Computed values

When a surface Ir atom (bonded to 9 Ir, and to F of the adsorbate; level with the adsorbate-free surface's top heavy atom) beside reacted SF4 (split into F3S (on Ir) and F (on Ir)) on uncovered (111) face of iridium (coverage 0.98 per nm²) is calculated with PBEsol ΔSCF on r2SCAN+rVV10 geometries (remark: its lab check passed, but had no case like this; other products may be lower), the core-level Ir 4f7/2 binding energy (from the Fermi level, calibrated to one measured line) is 60.96 eV and the core-level Ir 4f7/2 binding-energy shift (relative to the substrate's own line) is 0.15 eV.